At the DFT (r2SCAN) level, Y_Ca in CaF₂ in No. 225 (spin-polarized, total moment 0 μB at charge state +1 and 1 μB at charge state 0) (remark: one charge is never the lowest (negative U); from an extrapolated curve; such barriers missed their lab check, and real ones can be far lower) shows a classical barrier for electron capture at charge state +1 (configuration-coordinate diagram) of 0.19 eV and a Marcus barrier for electron capture in charge state +1 of 0.21 eV.

According to PBEsol ΔSCF on r²SCAN+rVV10 geometries, a Si atom (in Cl3Si; bonded to 3 Cl, and to Al of the surface) of the adsorbed product of the step SiCl4 → SiCl3* + Cl* on clean Al(111) surface (at a coverage of 0.91/nm²) (remark: not checked against measurements; the product may have lower forms) has a shift in Si 2p3/2 core ionisation energy (binding energy plus adsorbate-free surface work function) relative to silicon attached to 4 Cl in SiCl₄ gas of -4.37 eV.

At the rev-vdW-DF2 level, the reaction CHOH* → HCO* + H* on Al/Cu-terminated θ-CuAl2(101) (remark: this method missed its lab check) shows a reaction barrier measured from the adsorbed reactant of 0.66 eV.

At the HISS level, the (F_O + Mg_Si) complex in quartz (SiO₂) in No. 154 (spin-polarized, total moment 1 μB at charge state 0 and 0 μB at charge state -1) (remark: the carrier changes its orbital on the way; from an extrapolated curve; such barriers missed their lab check, and real ones can be far lower) shows a classical activation energy for hole capture at charge -1, from the CC diagram of 0.22 eV.

At the rev-vdW-DF2 level, the reaction Ni(tmeda)Cl2* → Ni(CH3N(CH2)CH2CH2N(CH3)CH3)Cl2* + H* on Al/Ni-terminated NiAl(110) precovered with 7.3 CH3 per nm² (1.64 nm² cell, tmeda: tetramethylethylenediamine) (remark: further bonds break past the saddle) shows a C–H distance in the transition state, breaking bond of 1.63 Å, a transition-state imaginary-mode wavenumber with immobile slab atoms, sign dropped of 692 cm-1, a net Bader charge of the adsorbate at the transition state of -0.77 e and a ZPE(TS) − ZPE(reactant state) of -0.16 eV.

According to PBE0-D3(BJ)/SMD//B3LYP-D4, the aqueous cleavage of the Si-Si bond of Si(SiH3)F2-SiH3 (a cluster model of silicon) by HF2⁻ (no further explicit waters, etchant at 1 mol/L, associative path) (remark: this method missed its lab check; with so few waters the separated reactants lie too high, so the etchant seems too reactive) has a Gibbs free energy of the reactant complex relative to the separated reactants at 25 °C of 25.4 kJ/mol, a ΔG(separated reactants → intermediate adduct) at 25 °C of -7.7 kJ/mol, a ΔG(TS2) vs. separated reactants (Si-Si breaks, H transfer, 25 °C) of 50.6 kJ/mol and a ΔG(separated reactants → product complex) at 25 °C of -130.3 kJ/mol.

According to RPBE, a single gold adatom at an A-type step, with its square microfacet, on Ti(0001) has a total-energy difference, adatom at the base of the step minus adatom on the terrace of -0.333 eV.

At the r²SCAN+rVV10 level, the band of the W-F stretch of F bonded to W (the highest in wavenumber of 3 such; one mode per cell) at the reacting site before the step O-WF5* + H2O → O-WF4(OH)* + HF (earlier: WF6 binds at O-H and loses F as HF) on amorphous InGaZnO4 with 6.9 OH per nm² (1.2 nm² cell) (remark: not checked against measurements; one small patch, and a learned potential made the glass) shows an out-of-plane IR intensity per cell of 71 km/mol.

At the r²SCAN molecular dynamics level, one impact of a neutral 25 eV Ar atom on TiN(111), with a full layer of O in the places of the next N (perpendicular incidence, path 0.46 Å from O lying 0.9 Å above the top and 1.34 Å from Ti lying at the top itself, slab temperature 0 K, depths referenced to the highest host atom, positive downward) (remark: one trajectory, not a mean) shows a depth of the impinging particle after 68.5 fs of simulation time of -1.50 Å, a depth of the impinging particle after 93.5 fs of simulation time of -2.13 Å, a depth of the impinging particle after 113.1 fs of simulation time of -2.76 Å, a depth of the impinging particle after 132.7 fs of simulation time of -3.43 Å, a depth of the impinging particle after 151 fs of simulation time of -4.09 Å and a depth of the impinging particle after 169.3 fs of simulation time of -4.77 Å.

According to B3LYP-D4/C-PCM, the third intermediate in the aqueous cleavage of the Si-H bond of SiH2(NH2)-H (a cluster model of hydrogen-rich nitride or polysilazane) by HF2⁻ (3 further explicit waters, etchant at 1 mol/L, associative path; at this point: with the bond broken and a new group on the center) has a Si–H distance to the leaving group of 3.626 Å.

According to r²SCAN molecular dynamics, one impact of a neutral 25 eV Ar atom on hydroxylated monoclinic HfO2(001), with 7.6 bridging OH per nm², after adding 7.6 HF per nm² (incident along the normal, on a line that passes 1.80 Å from H 0.1 Å above the top and 0.96 Å from F 0.9 Å below the top, slab at 0 K, depths below the host's highest atom, negative above it) (remark: one trajectory, not a mean) has a projectile nearest-neighbour distance after 39.6 fs of 2.21 Å, a projectile nearest-neighbour distance after 59.1 fs of 2.11 Å, a projectile nearest-neighbour distance after 130.5 fs of 2.59 Å, a projectile nearest-neighbour distance after 189.2 fs of 2.70 Å, a projectile nearest-neighbour distance after 214.9 fs of 2.21 Å and a projectile nearest-neighbour distance after 263.4 fs of 2.85 Å.

According to harmonic transition-state theory on optB88-vdW//rev-vdW-DF2, the reaction SiH2I2* → SiHI2* + H* on Co/Si-terminated CoSi(100) precovered with 20.5 Co per nm² (1.17 nm² cell) (remark: the same calculation in rev-vdW-DF2 missed its lab check on clean surfaces' barriers; an adsorbed state may be short-lived; the saddle is mainly another motion than the bond's breaking; further bonds break past the saddle) has a log10 kb (s⁻¹ per site, unit coverages) at 300 °C of -1.5.

At the DFT (PBEsol) level, the band of the Si-Cl stretch of Cl bonded to Si (one mode per cell) at the reacting site after the step BCl3(g) → BCl2* + Cl* (at the two atoms of one dimer (bare Si and bare Si)) on (001) face of silicon (2×1 structure, rest of the surface covered with H) (A_cell = 2.4 nm²) (remark: not checked against measurements; the product may have lower forms; rough, from few k-points) shows an in-plane IR intensity per cell (x + y) of 17 km/mol.

At the harmonic transition-state theory on r²SCAN+rVV10//rev-vdW-DF2 level, the reaction Rh(acac)(cod)* → Rh(cyclo[CH2CH2CHCHCH2CHCHCH])(acac)* + H* on Rh(211) precovered with 11.2 B per nm² (1.78 nm² cell, acac: acetylacetonate, cod: 1,5-cyclooctadiene) (remark: the same calculation in rev-vdW-DF2 missed its lab check on clean surfaces' barriers; the barrier may be far too high, as the path may not begin at the reactant's lowest pose; the slab's lower magnetic state isn't used; may be too fast, as any rise to the separated fragments isn't counted) shows a log10 γ at 300 °C, γ = reaction probability per gas-surface collision of 0.0.

At the PBEsol on rescaled r²SCAN geometries level, the Ti-F pair (Ti on Ru's site and F off-centre on a vacant Ru site) in Ru in P63/mmc (96-site supercell, 3.44 Å apart, on lattice sites 3.79 Å apart, sharing 2 host neighbours, F beside 3 Ru) (remark: the same calculation in r2SCAN missed its lab check on indium's pairs in Cu and Ag; may include binding to the vacancy beside F; the interaction reaches far, so further shells and periodic images may matter) shows a binding energy Eb (positive values indicate an attractive interaction) of -0.052 eV.

At the hybrid DFT (HSE06) level, a regular Si-O bond near the interface of SiO₂ on the polar faces of Al₀.₂₅Ga₀.₇₅N (1.4 Å into the amorphous SiO2 from interface 2, the N face, (000-1), of Al0.25Ga0.75N against SiO2, total charge 0, reaction: Si-O + H2 → Si-H + H-O) (remark: one path at one site in one model; the bonds that change differ from those named; the reactants have a lower arrangement; the products have a lower arrangement; not checked against measurements) shows an energy difference between final and initial states, E_f − Ei of 1.62 eV.

According to PBEsol on HSE06 geometries, C on Si's site next to Ti on Si's site in 4H-SiC in P63mc (4H polytype, charge -1, spin 1/2, on the quasi-cubic site of Si and the quasi-cubic site of Si, about C1 symmetry, nucleus: Si with 4 C at 1.83 to 1.90 Å, 3.15 Å from the atom with the most spin) has a Voronoi spin population of the atom of 0.014 electrons.

At the r²SCAN ΔSCF on HSE06+D3(BJ) geometries level, an S atom (bonded to 3 Mo at 2.36 to 2.37 Å; 3.2 Å from the defect's centre; 1.5 Å into the monolayer MoS2 from the other interface) at an S vacancy (charge -1; spin moment 1 μB; 1.6 Å into the monolayer MoS2 from the interface) in a stack of 1L MoS₂ covered by amorphous Al₂O₃ (remark: atoms' shifts narrowly missed their lab check; one small model of the interface; the mean of any spin-split line) shows a S 2p core-level binding-energy shift relative to the mean line inside the defect-free monolayer MoS₂ of -0.49 eV.

At the r²SCAN on HSE06 geometries level, the (Hf_Al + N_O) complex in alpha-Al₂O₃ in No. 167 (charge -1, spin 1/2, about C1 symmetry, nucleus: O with 3 Al at 1.81 to 1.94 Å and 1 Hf at 2.07 Å, 2.07 Å from the atom with the most spin) (remark: in a test radical the isotropic part was over 25% off the all-electron value) shows a ¹⁷O isotropic hyperfine coupling constant of -3.66 MHz and a ¹⁷O anisotropic hfi parameter (A∥ − a)/2 of -6.74 MHz.

According to CCSD(T)//ωB97X-D3(BJ), gaseous Fe(C4H6)(CO) (name: (butadiene)(carbonyl)iron) (remark: not checked against measurements) has an ionisation energy (vertical) of 7.19 eV, an ionization energy (adiabatic) of 6.76 eV and a vertical electron affinity (VEA) of 0.48 eV.

According to PBEsol on r²SCAN geometries, Zn migration by the vacancy mechanism in W2C in P-31m (on W's site, paired with a vacancy of W, rich limits set by the pure elements or spontaneous vacancies, ignoring other compounds) (remark: the same calculation in r2SCAN missed its lab check; diffusion in real samples may be far faster) has an activation energy of diffusion with equilibrium vacancies, W-rich of 4.57 eV and an activation energy of diffusion with equilibrium vacancies, C-rich of 4.47 eV.

According to LAK on r²SCAN geometries, an In atom (bonded to 5 O; to 6 O without the defect; 3.38 Å from the defect) at interstitial H (charge -1; as H on metal; nearest metals In at 1.7 Å, In at 2.0 Å, In at 3.0 Å, In at 3.3 Å and In at 3.4 Å) in amorphous InGaO_x (In/Ga = 3/1) (remark: such values missed their lab check, which had only other elements; a learned potential made the glass; usually not the lowest form at this charge) has a C_Q(¹¹⁵In) of 267 MHz.

According to PBEsol ΔSCF on r²SCAN geometries, an O atom (bonded to 2 Si at 1.68 to 1.71 Å and 1 Ti at 2.54 Å; 2.3 Å from the defect's centre; 2.3 Å into the amorphous SiO2 from the electrode's outer plane) at an O vacancy (2.0 Å into the amorphous SiO2 from the electrode's outer plane) in a stack of TiN(001)/a-SiO₂/TiN(001) stack with 1.7 extra O atoms per nm² (remark: atoms' shifts narrowly missed their lab check; one small model of the interface; the shift's zero is unsure by a few tenths of an eV) has an O 1s binding energy shift with respect to the average in defect-free amorphous SiO₂ at 3–5.5 Å from the metal of -0.20 eV, an initial-state component of the O 1s CLS vs. the mean line in defect-free a-SiO₂ at 3–5.5 Å from the metal of 0.60 eV and a final-state relaxation contribution to the O 1s BE shift relative to the average for atoms 3 to 5.5 Å from the metal in pristine amorphous SiO₂ of -0.80 eV.

At the LDA on r²SCAN+rVV10 geometries level, Hf_Zn at the 180° domain wall parallel to (213̄0) in hexagonal wurtzite ZnO (IDB* wall with one kink per 2.5 unit cells, moving by kink propagation, q = +2, wall area per defect 89 Å²) (remark: not checked against measurements; uncorrected for its images' field, which can attract the wall) shows a domain-wall binding energy of the defect (positive = bound) of 0.306 eV and a magnitude of ΔE between the domains on either side of the wall of 0.001 eV.